First-principles data

Within r2SCAN+rVV10, the (10-10) surface of MgInCl3 (P63/mmc) is found to have a specific surface energy of 0.15 J m-2. Within DFT (r2SCAN), PtSi₃P₂(11-1) surface (P1) (remark: may be polar) is found to have a specific surface energy of 1.38 J m-2. Within DFT (r2SCAN), Mn₂Fe₂₁B₆(111) surface (Fm-3m) is found to have a specific surface energy of 2.46 J m-2. TaMnCo₄(110) surface (F-43m) was studied in DFT (r2SCAN), where its specific surface energy equals 2.73 J m-2. K₂CaBr₄(111) surface (Pbam) was studied in DFT (r2SCAN), where its specific surface energy equals 0.22 J m-2. Within DFT (r2SCAN), the (111) surface of L12 MnZn3 (Pm-3m) is found to have a specific surface energy of 1.09 J m-2. Sc₄IrGa₁₂(110) surface (Im-3m) was studied in DFT (r2SCAN), where its specific surface energy equals 1.27 J m-2. TiVW₂(221) surface (Fm-3m) was studied in DFT (r2SCAN), where its specific surface energy equals 2.96 J m-2. Within r2SCAN+rVV10, POBr₃(101) surface (Pnma) is found to have a specific surface energy of 0.13 J m-2. Within r2SCAN+rVV10, LaSnBi(111) surface (Cmcm) is found to have a specific surface energy of 0.93 J m-2. MnPd₃Zn₁₂(112) surface (P4/mmm) was studied in DFT (r2SCAN), where its specific surface energy equals 1.18 J m-2. Within r2SCAN+rVV10, BaSeF(210) surface (Cmce) is found to have a specific surface energy of 0.57 J m-2. Within DFT (r2SCAN), the (331) surface of antifluorite Rb2Se (Fm-3m) is found to have a specific surface energy of 0.22 J m-2. LiCaBi(100) surface (Pnma) was studied in DFT (r2SCAN), where its specific surface energy equals 0.71 J m-2. The (10-17) surface of Li3Mg5GeSb3 (R3m) was studied in DFT (r2SCAN), where its specific surface energy equals 0.56 J m-2. 1201-type TlSr₂CuO₅(001) surface was studied in DFT (r2SCAN), where its specific surface energy equals 0.93 J m-2. Within DFT (r2SCAN), Ta₂Cr₂C₃(31-1) surface (C2/m) is found to have a specific surface energy of 1.95 J m-2. NaScTe₂(10-11) surface (R-3m) was studied in DFT (r2SCAN), where its specific surface energy equals 0.44 J m-2. Within DFT (r2SCAN), FeCoB(121) surface (Ima2) is found to have a specific surface energy of 2.61 J m-2. Within DFT (r2SCAN), BaMgO₂(02-21) surface (P3₁21) is found to have a specific surface energy of 1.10 J m-2. Within DFT (r2SCAN), BaSiF₆(11-20) surface (R-3m) is found to have a specific surface energy of 0.34 J m-2. In₂GeSe(110) surface (I-42d) was studied in DFT (r2SCAN), where its specific surface energy equals 0.48 J m-2. Within DFT (r2SCAN), the (201) surface of Li5PS (P4/mmm) is found to have a specific surface energy of 0.62 J m-2. Within DFT (r2SCAN), the (130) surface of Hf5Co (Cmcm) (no spin) is found to have a specific surface energy of 1.99 J m-2. Ti₃MoGa₂(0001) surface (P-3m1) was studied in DFT (r2SCAN), where its specific surface energy equals 2.20 J m-2. Within DFT (r2SCAN), CoIr(0001) surface (P-6m2) is found to have a specific surface energy of 2.22 J m-2. oxide argyrodite Li₆O(PO₄)Br(110) surface was studied in DFT (r2SCAN), where its specific surface energy equals 0.66 J m-2. Within DFT (r2SCAN), the (101) surface of Sm2Ir3Ge5 (Ibam) is found to have a specific surface energy of 1.20 J m-2. Zr₃ZnS(130) surface (Cmcm) was studied in DFT (r2SCAN), where its specific surface energy equals 1.29 J m-2. LaAu(001) surface (Pnma) was studied in DFT (r2SCAN), where its specific surface energy equals 0.92 J m-2. Within DFT (r2SCAN), Nb₂FeB₂(301) surface (P4/mbm) is found to have a specific surface energy of 3.30 J m-2. MnPd₄(310) surface (I4/m) was studied in DFT (r2SCAN), where its specific surface energy equals 1.73 J m-2.